Simulation summary

Q: What does r2SCAN give for Cr₃Ti₃Si₂B in P6̄2m?
A: The B0 is 173 GPa.

Task: estimate the r2SCAN result for Au₂CaKP₂ in P3̄m1.
Answer: B0 59 GPa

Task: estimate the r2SCAN result for YIrGa in Pnma.
Answer: B0 133 GPa

Task: estimate the r2SCAN result for TaBO₄ in I4₁/a.
Answer: B0 321 GPa